Simulation summary

Crystal  Space group  Case  Theory  Remark  Result
Ba4BiAuGa6Se10S6  Pm  -  HSE06  -  computed bandgap 0.75 eV
Cs2Sb3As3Te  P-1  -  r2SCAN+rVV10  -  bulk modulus B 10 GPa
orthorhombic Mg<sub>2</sub>ZrSn<sub>2</sub>Se<sub>8</sub>  P2<sub>1</sub>2<sub>1</sub>2<sub>1</sub>  interstitial copper (Cu<sub>i</sub>)  r2SCAN  -  effective volume of one added copper atom 6.6 Å^3; change in total magnetization of the cell upon insertion of one Cu atom 0.00 μ_B
orthorhombic K<sub>2</sub>Cd<sub>3</sub>Te<sub>4</sub>  Pnma  (100) surface  r2SCAN+rVV10  may be polar  surface energy σ 0.45 J/m²
monoclinic AgNi<sub>2</sub>CoO<sub>6</sub>  C2/m  (131) surface, nonmagnetic calculation  r2SCAN+U+rVV10  -  surface energy σ 1.46 J/m²
orthorhombic Ti<sub>5</sub>WAlSnO  Pmn2<sub>1</sub>  -  PBEsol  -  bulk modulus B 158 GPa
tetragonal GdZr<sub>6</sub>WO<sub>16</sub>  I-4m2  -  r2SCAN  -  formation energy per atom -3.49 eV atom⁻¹
half-Heusler ScPtSb  -  -  HSE06  -  computed bandgap 0.94 eV
triclinic Co<sub>2</sub>Mn<sub>4</sub>O<sub>11</sub>  P-1  -  r2SCAN+U  -  magnetic moment 0.00 μB per atom
orthorhombic BaSrCeO<sub>4</sub>  Pnma  -  r2SCAN  -  bulk modulus B 90 GPa
triclinic AuRe<sub>8</sub>Te<sub>8</sub>Se<sub>8</sub>Cl<sub>31</sub>  P1  -  HSE06+D3  -  computed bandgap 2.86 eV
kesterite-type Cu<sub>2</sub>ZnSiS<sub>4</sub>  -  -  HSE06  -  formation energy per atom -0.70 eV atom⁻¹
rhombohedral RbLa<sub>4</sub>Sb<sub>2</sub>AsTe<sub>2</sub>  R3m  -  HSE06  -  computed bandgap 0.37 eV
tetragonal CdBeSe<sub>2</sub>  I-42d  -  r2SCAN+rVV10  -  hydrogenic donor ionization energy E<sub>D</sub> 31.2 meV; donor Bohr radius 24.7 Å; static dielectric constant for point-charge screening 9.3
Li2Zr3N4  P3m1  -  r2SCAN  -  crystal density 5.75 g cm⁻³; E<sub>hull</sub> (compound itself excluded from the hull) 20 meV atom⁻¹; crystal binding energy relative to isolated atoms 5.95 eV atom⁻¹; N(E<sub>F</sub>) 0.14 per eV per atom
triclinic Ca<sub>8</sub>Mo<sub>7</sub>O<sub>28</sub>(BO<sub>3</sub>)  P1  -  r2SCAN+U  -  volume 13.1 Å3/atom